Simulation summary

When C11H9AgClN3S (P-1) is calculated with r2SCAN+rVV10, the silver electric field gradient (Vzz) is -24.0 ×10²¹ V/m², the ηQ(Ag) is 0.60, the sulfur electric field gradient (Vzz) is 17.2 ×10²¹ V/m², the ηQ(S) is 0.86, the magnitude of the S quadrupole coupling constant is 28.9 MHz and the highest pure quadrupole resonance frequency of sulfur is 16.1 MHz. We ran r2SCAN+U on monoclinic lithium molybdate(IV) (Li2MoO3) (No. 12) and found that its molybdenum electric field gradient (Vzz) is -7.51 ×10²¹ V/m², its ηQ(Mo) is 0.06, its magnitude of the Mo quadrupole coupling constant is 3.99 MHz and its highest pure quadrupole resonance frequency of molybdenum is 1.20 MHz. When TaRhB3 (Cmcm) is calculated with r2SCAN, the tantalum electric field gradient (Vzz) is 9.63 ×10²¹ V/m², the ηQ(Ta) is 0.22, the magnitude of the Ta quadrupole coupling constant is 738 MHz, the highest pure quadrupole resonance frequency of tantalum is 157 MHz, the rhodium electric field gradient (Vzz) is 4.59 ×10²¹ V/m² and the ηQ(Rh) is 0.20. When rhombohedral Cr3Nb(PO4)6 (No. 146) is calculated with r2SCAN+U, the niobium electric field gradient (Vzz) is 1.15 ×10²¹ V/m², the ηQ(Nb) is 0.00, the magnitude of the Nb quadrupole coupling constant is 8.88 MHz and the highest pure quadrupole resonance frequency of niobium is 1.48 MHz. When tetragonal Mn3Pd12Zn intermetallic (No. 123) is calculated with r2SCAN, the zinc electric field gradient (Vzz) is -0.03 ×10²¹ V/m². We ran r2SCAN on tetragonal NdSmO2Cl2 (No. 99) and found that its oxygen electric field gradient (Vzz) is -0.31 ×10²¹ V/m², its ηQ(O) is 0.00, its magnitude of the O quadrupole coupling constant is 0.192 MHz and its highest pure quadrupole resonance frequency of oxygen is 0.058 MHz. We ran r2SCAN+rVV10 on BiSn2Cl7 (C2/c) and found that its bismuth electric field gradient (Vzz) is 18.0 ×10²¹ V/m², its ηQ(Bi) is 0.82, its magnitude of the Bi quadrupole coupling constant is 184 MHz, its highest pure quadrupole resonance frequency of bismuth is 28.8 MHz, its tin electric field gradient (Vzz) is -19.7 ×10²¹ V/m² and its ηQ(Sn) is 0.30. We ran r2SCAN on tetragonal magnesium palladium platinum phosphide Mg2Pd2Pt4P (No. 139) and found that its magnesium electric field gradient (Vzz) is -0.26 ×10²¹ V/m², its ηQ(Mg) is 0.00, its magnitude of the Mg quadrupole coupling constant is 1.24 MHz, its highest pure quadrupole resonance frequency of magnesium is 0.373 MHz, its phosphorus electric field gradient (Vzz) is 1.89 ×10²¹ V/m² and its ηQ(P) is 0.00.